First-principles data

With HSE06 hybrid DFT, we obtain for palmierite-type barium phosphate a computed least direct gap of 7.10 eV.
With r2SCAN+rVV10, we obtain for monoclinic In3SbTe3 in Cm a bulk modulus of 27 GPa.
Calculations on orthorhombic V2TiC in Cmmm with r2SCAN meta-GGA yield a width of the hyperbolic range of photon energy of 0.00 eV, a chroma C* of 6, a lightness L* of 79.3, a redness a* of -2, a yellowness b* of 5 and a least plasma energy over polarisations of 2.98 eV.
Calculations on Sc6Bi5Te in C2/m with linear response in r2SCAN yield an electron-phonon coupling λ of 0.14.
Calculations on high-pressure monoclinic niobium trisulfide with r2SCAN+rVV10 yield a bulk modulus of 47 GPa.
With r2SCAN meta-GGA, we obtain for the (1 0 0) chalcopyrite zinc silicon nitride surface a surface energy of 2.76 J/m².
With r2SCAN+U, we obtain for orthorhombic MnSrO2I in Cmcm a formation energy of -2.31 eV per atom.
With r2SCAN meta-GGA, we obtain for the (0 1 1) monoclinic CuNdTe2 surface in P21/c a surface energy of 0.33 J/m².